formula  symmetry  case  method  remark  result
ordered Mg0.5Cd0.5S  Cm  -  r2SCAN  -  Hill shear modulus 18.94 GPa; VRH-averaged elastic modulus E 51.44 GPa; ν_VRH 0.358; longitudinal sound speed in the polycrystalline material 4.960 km/s; polycrystalline shear wave velocity 2.332 km/s; θ_D from elastic constants 271.1 K
Ba2AuSi (11-20) surface  R3m  8.9 Å film  r²SCAN+SOC  -  calculated energy band gap 0.0 eV
CoPt5 (010) surface  Cmmm  11.6 Å film  MEAM (force field)  -  surface energy 2.3 J m⁻²
MgHfPt2Bi2  Fdd2  neutral Mg-on-Pt antisite defect, 24-atom cell, from the pure elements  optPBE-vdW  doubtful: it includes the strain energy of another functional's geometry  energy of formation 3.4 eV
Ni3Pb2S2  R-3m  Mg substituting for Ni, 1 in 12  r2SCAN  -  cell length a 5.672 Å; lattice constant c 13.72 Å; ⟨d_NN⟩ (dopant site, 2-fold coordination) 2.340 Å; lattice volume change on a per-atom basis 2.409 %
Ba2MgAs2  Ibam  substitutional C on the As site, 1 in 12  r2SCAN  -  cell length a 7.158 Å; b-axis length 13.28 Å; lattice constant c 6.605 Å; ⟨d_NN⟩ (dopant site, 2-fold coordination) 2.327 Å; lattice volume change on a per-atom basis -2.389 %
cryolite-type sodium hexafluoroscandate (001) surface  -  12.2 Å film  LDA  doubtful: it includes the strain energy of another functional's geometry  surface energy 0.6 J m⁻²
CuSnSb  P3m1  neutral Sn interstitial, 27-atom cell, from the pure elements  SevenNet-l3i5 (machine-learned potential)  -  energy of formation -0.3 eV
Ir3Co (11-20) surface  R-3m  4.0 Å film  PBEsol  -  average nearest-neighbor distance 2.474 Å; film thickness measured between the outermost atomic centers 2.532 Å; closest atom–atom distance 2.286 Å
Ti4CO5  P-1  Mn substituting for Ti (next to 1 C and 5 O), 1 in 12  HSE06  doubtful: it includes the strain energy of another functional's geometry  substitution energy E_sub 2.4 eV
MgZn5S4Se2  P3m1  neutral Zn vacancy (site 5 of 5), 36-atom cell  DD-PBE0  doubtful: the moment doesn't fit the electron count, so bands are partly filled on this k-mesh  calculated largest gap near E_F 2.256 eV; calculated HOMO-LUMO gap 0.000 eV; net spin magnetic moment per cell 1 μB; largest atomic spin magnetic moment 0.347 μB
Ca2LaGa6 (10-10) surface  P6/mmm  19.1 Å film  WC  -  electronic density of states near the Fermi level (within about 0.2 eV) 0.705 states/eV per atom
TaCo2Al  Fm-3m  Ru substituting for Co, 1 in 16  PBEsol  -  electronic density of states near the Fermi level (within about 0.4 eV) 0.552 states/eV per atom; spin polarisation of the electronic states near the Fermi level -0.09 %; net spin magnetic moment per cell 14.31 μB; largest atomic spin magnetic moment 1.060 μB
AmI2 (americium(II) iodide)  P21/c  (001) slab, 11.4 Å film  r2SCAN  -  calculated energy band gap 1.0 eV
IrPt  P4/nmm  -  SevenNet-0 (machine-learned potential)  -  enthalpy of formation 0.0 eV per atom
LaScNiP2 (10-10) surface  P63mc  10.4 Å film  r2SCAN  -  average nearest-neighbor distance 2.520 Å; film thickness measured between the outermost atomic centers 9.008 Å; closest atom–atom distance 2.219 Å
YCu4Al2  I4/mmm  -  PBEsol  -  bulk elastic modulus 121 GPa
Sc3Ru2Au  P4/mmm  neutral C interstitial, 24-atom cell, from the pure elements  PBEsol  -  energy of formation 0.8 eV
Mg2MnI6  P-31m  sheet, 1 layer  HSE06  -  calculated energy band gap 4.0 eV
delta′-dititanium nitride (101) surface  -  7.4 Å film  HISS  -  calculated energy band gap 0.0 eV
CrCo5 (010) surface  Cm  4.9 Å film  PBEsol  -  surface energy 3.2 J m⁻²
TaNb11 (001) surface  Immm  4.9 Å film  PBEsol  -  calculated energy band gap 0.0 eV
La3GeS2 (11-20) surface  P-3m1  8.5 Å film  PBEsol  -  electronic density of states near the Fermi level (within about 0.2 eV) 0.610 states/eV per atom
MoIr3  P63/mmc  Zr substituting for Ir, 5.56% Zr  HSE06  -  electronic density of states near the Fermi level (within about 0.4 eV) 0.516 states/eV per atom
Ca2RuRhO6 (110) surface  C2/m  8.9 Å film  r2SCAN  -  net magnetic moment μ 0.1 Bohr magnetons per atom
ordered ZnS0.25Te0.75  P1  neutral vacancy on the Te sublattice (site 1 of 3), 32-atom cell, from the pure elements  OFR2  doubtful: it includes the strain energy of another functional's geometry  energy of formation 3.1 eV
RbAgPtF6  P312  -  PBEsol  -  C13 15.13 GPa; C33 19.23 GPa; C44 9.71 GPa; ν_VRH 0.350
BaCu2Si (100) surface  Pmmn  12.5 Å film  r2SCAN  -  surface energy 0.8 J m⁻²
W2MoS4Te2  -  neutral Mo-on-Te antisite defect (next to 1 Mo and 2 W) in a sheet, 27-atom cell, from the pure elements  PBEsol  -  energy of formation 4.2 eV
Mg2Cd4S4TeSe  Cm  -  BEEF-vdW  -  orientationally averaged effective hole mass (harmonic average) 0.327 m_0
Pt5Se6Te4  P-3m1  In substituting for Pt (next to 3 Se and 3 Te), 1 in 20  vdW-DF2  -  electronic density of states near the Fermi level (within about 0.4 eV) 0.322 states/eV per atom
MgPtIn  I4mm  (100) surface, 13.9 Å film  r²SCAN+SOC  -  electronic density of states near the Fermi level (within about 0.2 eV) 0.260 states/eV per atom